formula	symmetry	method	result
C6H10Cl6O2	P21/c, #14	r2SCAN+rVV10	energy above hull 272 meV/atom; cohesive energy 3.81 eV/atom; density 1.78 g/cm³
Sc3RuRh2	P4/mmm, #123	r2SCAN	unscreened plasma energy of free electrons 5.14 eV; lowest plasmon 10.90 eV; plasmonic quality −ε1/ε2 at 633 nm 0.40; sunlight absorbed by an opaque piece 41 %; daylight through a 10 nm film 43 %; width of hyperbolic range 0.00 eV
Rb6AgF12	R-3, #148	r2SCAN	volume 22 Å³/atom
Ti3Ni4As4	Pm, #6	r2SCAN	volume 14 Å³/atom